{"compound": "Ti2Ni2SiGe", "space_group": "No. 115", "method": "PBE", "remark": "doubtful: it includes the strain energy of another functional's geometry", "ΔH_mix relative to TiNiSi (F-43m) and TiNiGe (F-43m) [meV atom⁻¹]": 0.167}